Simulation summary

Calculations on an extra Zn atom in amorphous Ta4N5 (relaxed from the largest voids, mean over sites) with PBEsol on r²SCAN geometries (remark: not checked against measurements; a learned potential made the glass; the glass settled further at some sites) yield a solution energy with bulk zinc as the reference state of 0.86 eV.
Calculations on N in an interstitial position in Rh (Fm$\bar{3}$m) (ground-state configuration, N adjacent to 6 Rh, N$_2$ gas as the N reservoir) with PBEsol on rescaled r²SCAN geometries (remark: the same calculation in r2SCAN missed its lab check on heats of solution) yield an energy of solution ΔE$_{sol}$ (ZPE not included) of 1.54 eV and an E$_{sol}$ incl. r2SCAN ZPE of 1.55 eV.
With r2SCAN meta-GGA, we obtain for a single interstitial Cu atom in a-Zr$_2$Al$_2$O$_7$ (charge state q = -1, electron chemical potential at midgap, average over the cells' most stable sites) (remark: not checked against measurements; a learned potential made the glass; charge or spin leaves the guest in some cells; the glass settled further in some cells) a solution energy with bulk copper as the reference state of 3.52 eV and a solution energy relative to an isolated Cu atom of -0.38 eV.
Calculations on a substitutional Ni atom in Zr (P6$_3$/mmc) with r2SCAN meta-GGA (remark: not checked against measurements) yield an impurity formation energy of Ni with μ_Ni = E$_{bulk}$(Ni) of 0.75 eV.
With PBEsol on rescaled r²SCAN geometries, we obtain for O at a vacancy trap on the Al sublattice of AlRh (Pm$\bar{3}$m) (O coordinated by 4 Al and 1 Rh, one Rh displaced from its site onto the Al sublattice, vacancy formation energy included, O referenced to O$_2$ gas and removed Al to elemental Al) (remark: not checked against measurements) an energy of solution ΔE$_{sol}$ (ZPE not included) of 1.94 eV and an E$_{sol}$ incl. r2SCAN ZPE of 1.95 eV.
Calculations on one CO2 molecule in OSG (SiCOH) with two methyl groups per three Si atoms (modeled as Si$_{27}$C$_{18}$O$_{45}$H$_{54}$) (lowest-energy interstitial site of one cell, centre 2.6 Å from the nearest pristine host atom, shortest contact with the host O···H 2.51 Å) with rev-vdW-DF2 on r²SCAN+rVV10 geometries (remark: not checked against measurements; the glass is a bond-switching model) yield a solution energy (relative to the free gas, negative if bound) of -0.23 eV.
Calculations on an interstitial Co in organosilicate glass (SiCOH) with a methyl-to-Si ratio of 1 (charge state q = +1, electron chemical potential at midgap, average over the cells' most stable sites) with r2SCAN meta-GGA (remark: not checked against measurements; the glass is a bond-switching model) yield a solution energy with bulk cobalt as the reference state of 2.89 eV and a solution energy relative to an isolated Co atom of -1.74 eV.
With PBE0-D3(BJ) on r²SCAN+rVV10 geometries, we obtain for one NO molecule in a-SiO$_2$ (lowest-energy interstitial site of one cell, centre 3.19 Å from the nearest pristine host atom, shortest contact with the host N···O 2.97 Å) (remark: not checked against measurements; a learned potential made the glass; the search can miss sites where the gas takes an electron or reacts) a solution energy (relative to the free gas, negative if bound) of -0.29 eV.
Calculations on one Ne atom in amorphous SiO2 with one OH group to six Si (modelled as Si36O75H6) (at one cell's lowest site, centred 3.03 Å from the nearest atom of the undisturbed glass, closest contact Ne to O 3.04 Å) with rev-vdW-DF2 on r²SCAN+rVV10 geometries (remark: not checked against measurements; the glass is a bond-switching model) yield a solution energy (relative to the free gas, negative if bound) of -0.11 eV.
With rev-vdW-DF2 on r²SCAN+rVV10 geometries, we obtain for one Ar atom in carbon-bridged OSG (SiCOH) with bridging CH$_2$:O = 1:3 (model Si$_{32}$C$_{16}$O$_{48}$H$_{32}$) (lowest-energy interstitial site of one cell, centre 2.8 Å from the nearest pristine host atom, shortest contact with the host Ar···H 2.83 Å) (remark: not checked against measurements; the glass is a bond-switching model) a solution energy (relative to the free gas, negative if bound) of -0.23 eV.
Calculations on interstitial H in Ta2AlC (P63/mmc) (most stable site, H next to 3 Al and 2 Ta, H taken from H2 gas) with r2SCAN meta-GGA (remark: not checked against measurements) yield an energy of solution ΔE$_{sol}$ (ZPE not included) of 0.39 eV and a ZPE-corrected solution energy of 0.40 eV.
Calculations on Co incorporated on the N sublattice in NV$_2$ (P$\bar{3}$1m) (energetically preferred inequivalent site, rich-limit μ set by the bulk elements or by vacancies forming spontaneously, secondary compounds excluded) with PBEsol on r²SCAN geometries (remark: not checked against measurements) yield a solution energy of Co under V-rich conditions, relative to bulk Co of 2.22 eV and a solution energy of Co under N-rich conditions, relative to bulk Co of 5.59 eV.
With DD-PBE0 on r²SCAN geometries, we obtain for one excess Ga atom in hydrogenated a-SiCN at 21 at.% H (charge state q = +1, electron chemical potential at midgap, average over the cells' most stable sites) (remark: not checked against measurements; the glass is a bond-switching model; the guest binds to a flaw of the glass in some cells; the glass settled further in some cells) a solution energy relative to an isolated Ga atom of -2.62 eV.
Calculations on one CO2 molecule in amorphous SiOCN containing 11 atomic percent hydrogen (modeled as Si$_{40}$O$_{40}$N$_{18}$C$_{10}$H$_{14}$) (lowest-energy interstitial site of one cell, centre 2.89 Å from the nearest pristine host atom, shortest contact with the host O···H 2.57 Å) with r²SCAN+rVV10 (remark: not checked against measurements; the glass is a bond-switching model; for the intact gas, which may also react with the glass) yield a solution energy (relative to the free gas, negative if bound) of -0.52 eV and a zero-point correction to the dissolution energy of 0.02 eV.
Calculations on one NO molecule in organosilicate glass (SiCOH) with one methyl group to three Si (modelled as Si30C10O55H30) (at one cell's lowest site, centred 2.81 Å from the nearest atom of the undisturbed glass, closest contact O to H 2.53 Å) with rev-vdW-DF2 on r²SCAN+rVV10 geometries (remark: not checked against measurements; the glass is a bond-switching model; the search can miss sites where the gas takes an electron or reacts) yield a solution energy (relative to the free gas, negative if bound) of -0.25 eV.
Calculations on Cu in an interstitial position in CW (P$\bar{6}$m2) with r2SCAN meta-GGA (remark: not checked against measurements) yield an impurity formation energy of Cu with μ_Cu = E$_{bulk}$(Cu) of 6.38 eV.
Calculations on interstitial Si in ZrN (Fm-3m) with r2SCAN meta-GGA (remark: not checked against measurements; it pushes an atom of N off its site) yield an impurity formation energy of Si with μ_Si = E$_{bulk}$(Si) of 7.06 eV.
Calculations on a single interstitial Ir atom in a-Cu$_{50}$Ta$_{50}$ (inserted into the largest voids, then relaxed, average over sites) with r2SCAN meta-GGA (remark: not checked against measurements; a learned potential made the glass) yield a solution energy with bulk iridium as the reference state of -0.66 eV.
With rev-vdW-DF2 on r²SCAN+rVV10 geometries, we obtain for one HCl molecule in hydrogenated amorphous silicon, with 10% H (modelled as H12Si108) (at one cell's lowest site, centred 2.2 Å from the nearest atom of the undisturbed glass, closest contact H to H 2.34 Å) (remark: not checked against measurements; a learned potential made the glass; for the intact gas, which may also react with the glass) a solution energy (relative to the free gas, negative if bound) of 0.00 eV.
Calculations on N at a vacancy trap on the Al sublattice of AlTi (P4/mmm) (N uptake from NH$_3$ with H$_2$ evolution, at a site bordered by 1 Al and 4 Ti, counting the cost of creating the vacancy by moving one Al to its elemental phase) with PBEsol on rescaled r²SCAN geometries (remark: not checked against measurements; run without spin, though r2SCAN would give the crystal moments) yield an energy of solution ΔE$_{sol}$ (ZPE not included) of 0.95 eV and an E$_{sol}$ incl. r2SCAN ZPE of 0.54 eV.
With r²SCAN+rVV10 on r²SCAN geometries, we obtain for a single interstitial In atom in a-Si$_2$N$_2$O (charge state q = +2, electron chemical potential at midgap, average over the cells' most stable sites) (remark: not checked against measurements; a learned potential made the glass; the guest binds to a flaw of the glass in some cells) a solution energy with bulk indium as the reference state of 2.87 eV and a solution energy relative to an isolated In atom of 0.23 eV.
Calculations on one Kr atom in amorphous phosphosilicate with a 1:8 phosphorus-to-silicon atom ratio (represented by Si$_{32}$P$_4$O$_{74}$) (lowest-energy interstitial site of one cell, centre 2.78 Å from the nearest pristine host atom, shortest contact with the host Kr···O 2.93 Å) with rev-vdW-DF2 on r²SCAN+rVV10 geometries (remark: not checked against measurements; the glass is a bond-switching model) yield a solution energy (relative to the free gas, negative if bound) of 0.12 eV.
Calculations on a single interstitial Cs atom in a-InGaZnO$_4$ (charge state q = +1, electron chemical potential at midgap, average over the cells' most stable sites) with r²SCAN+rVV10 on r²SCAN geometries (remark: not checked against measurements; a learned potential made the glass) yield a solution energy with bulk cesium as the reference state of -1.75 eV and a solution energy relative to an isolated Cs atom of -2.52 eV.
With r²SCAN+rVV10 on rescaled r²SCAN geometries, we obtain for Cl at a vacancy trap on the Al sublattice of AlOs (Pm$\bar{3}$m) (Cl coordinated by 4 Al and 3 Os, one Os displaced from its site onto the Al sublattice, vacancy formation energy included, Cl referenced to Cl$_2$ gas and removed Al to elemental Al) (remark: not checked against measurements) an energy of solution ΔE$_{sol}$ (ZPE not included) of 4.48 eV and an E$_{sol}$ incl. r2SCAN ZPE of 4.49 eV.
Calculations on He trapped at a vacancy of N in TiN (Fm-3m) (He next to 3 Ti and 3 N, including the vacancy's formation, He taken from He gas, removed N referred to the pure element) with RPBE on rescaled r²SCAN geometries (remark: not checked against measurements) yield an energy of solution ΔE$_{sol}$ (ZPE not included) of 5.65 eV and an E$_{sol}$ incl. r2SCAN ZPE of 5.74 eV.
With r2SCAN meta-GGA, we obtain for Ag incorporated on the Si sublattice in CoSi$_2$ (Fm$\bar{3}$m) (chemical potentials bounded by the elemental phases or spontaneous vacancy formation, competing compounds not considered) (remark: not checked against measurements) a solution energy of Ag under Co-rich conditions, relative to bulk Ag of 2.17 eV and a solution energy of Ag under Si-rich conditions, relative to bulk Ag of 2.79 eV.
Calculations on F in an interstitial position in NTa$_2$ (P$\bar{3}$1m) (ground-state configuration, F adjacent to 4 Ta and 3 N, for HF reacting to give dissolved F and free H$_2$) with r²SCAN+rVV10 on rescaled r²SCAN geometries (remark: not checked against measurements) yield an energy of solution ΔE$_{sol}$ (ZPE not included) of 2.30 eV and an E$_{sol}$ incl. r2SCAN ZPE of 2.27 eV.
Calculations on Pt incorporated on the Si sublattice in Si$_2$W (I4/mmm) with optB86b-vdW on r²SCAN geometries (remark: not checked against measurements; may not be converged with the cell's size) yield a heat of solution of platinum (references: bulk Pt and bulk Si) of 1.75 eV.
Calculations on a single interstitial Ru atom in a-Al$_2$SiO$_5$ (charge 0 e, most stable site in each amorphous cell, cell-averaged) with r2SCAN meta-GGA (remark: not checked against measurements; a learned potential made the glass) yield a solution energy with bulk ruthenium as the reference state of 3.66 eV and a solution energy relative to an isolated Ru atom of -2.61 eV.
With r²SCAN+rVV10 on rescaled r²SCAN geometries, we obtain for N at a vacancy trap on the Si sublattice of NiSi (Pnma) (N coordinated by 2 Si and 2 Ni, one Ni displaced from its site onto the Si sublattice, vacancy formation energy included, N referenced to N$_2$ gas and removed Si to elemental Si) (remark: not checked against measurements) an energy of solution ΔE$_{sol}$ (ZPE not included) of 2.85 eV and an E$_{sol}$ incl. r2SCAN ZPE of 2.89 eV.
With r²SCAN+rVV10 on r²SCAN geometries, we obtain for an extra Na atom in amorphous Si3N4 (charge +1, Fermi level at mid-gap, mean over cells' lowest sites) (remark: not checked against measurements; a learned potential made the glass; the guest binds to a flaw of the glass in some cells) a solution energy with bulk sodium as the reference state of -1.06 eV and a solution energy relative to an isolated Na atom of -2.19 eV.
Calculations on an extra Rh atom in hydrogenated amorphous silicon carbonitride (SiCN:H) with 39% H (charge +3, Fermi level at mid-gap, mean over cells' lowest sites) with HSE06 on r²SCAN geometries (remark: not checked against measurements; the glass is a bond-switching model) yield a solution energy relative to an isolated Rh atom of 1.94 eV.